Calculated properties

According to DFT-r2SCAN, CsPaO3 [No. 221] has a net magnetic moment μ of 0.0 Bohr magnetons per atom. At the DFT code (LDA) level, −2.3%-strained Si(111) with a mixed 2:1 H/I termination (remark: counted from the hydrogen-terminated face) shows a change in surface stress of 0.140 N/m. At the DFT-PBE level, NaCl-type PaAs shows a net magnetic moment μ of 0.0 Bohr magnetons per atom. According to VASP (PBEsol with hybrid band edges), CuGaSe2, doped with 10^20.7 cm⁻³ Zn, grown at 650 °C with anion share 1 and copper share 0.75 has a log10 of the p-type carrier density in 1/cm³ of 17.58, an E_A − E_V of 0.0408 eV, a common logarithm of the compensating charge per cubic centimetre of 20.39 and a supersaturation in energy terms of -0.215 eV.